DFT results

At the r2SCAN meta-GGA level, S_Al at the Σ7 (321)[-111] STGB in CsCl-type RuAl (1.0 solute atoms per nm²) (remark: not checked against measurements) shows a minimum E_seg with respect to an equivalent bulk RuAl site (negative if bound) of -0.90 eV.